orthorhombic Sr2Rh4NiSb3 in C222, Pt-on-Rh substitution (Pt_Rh) (site 2 of 3), 1 in 12 by r²SCAN+rVV10 (remark: doubtful: it includes the strain energy of another functional's geometry) -> ΔE_sub 0.15 eV
tetragonal NbMoSn4 in I4/mcm, Bi-on-Sn substitution (Bi_Sn), 1 in 16 by r2SCAN -> ΔE_sub 0.35 eV
tetragonal CdZnGe2As4 in I-4, Ga-on-Ge substitution (Ga_Ge) (site 2 of 2), 1 in 8 by HSE06 (remark: doubtful: it includes the strain energy of another functional's geometry) -> ΔE_sub 0.05 eV
tetragonal MgAl2Se4 in I-42m, Br-on-Se substitution (Br_Se), 1 in 20 by r²SCAN+D4 (remark: doubtful: it includes the strain energy of another functional's geometry) -> ΔE_sub 1.72 eV